First-principles data

- barium nitride (BaN) (C2/m, No. 12): r2SCAN+rVV10 magnitude of the N quadrupole coupling constant 0.915 MHz, highest ν$_{NQR}$(N) 0.835 MHz
- MoMnLaCaO$_{6}$ (Pc, No. 7): r2SCAN+U magnitude of the La quadrupole coupling constant 60.3 MHz, highest ν$_{NQR}$(La) 12.9 MHz, principal EFG component V$_{zz}$ at the Mn site 3.28 ×10²¹ V/m², EFG asymmetry parameter η at the Mn site 0.36, magnitude of the Mn quadrupole coupling constant 26.1 MHz, highest ν$_{NQR}$(Mn) 7.65 MHz
- Sc$_{4}$PdGa$_{2}$Al intermetallic (R-3m, No. 166): r²SCAN magnitude of the Ga quadrupole coupling constant 0.873 MHz, highest ν$_{NQR}$(Ga) 0.437 MHz, principal EFG component V$_{zz}$ at the Al site -0.30 ×10²¹ V/m², EFG asymmetry parameter η at the Al site 0.00, magnitude of the Al quadrupole coupling constant 1.08 MHz, highest ν$_{NQR}$(Al) 0.324 MHz
- Rh$_{2}$ZnAl intermetallic (Pmma, No. 51): r²SCAN magnitude of the Al quadrupole coupling constant 1.70 MHz, highest ν$_{NQR}$(Al) 0.452 MHz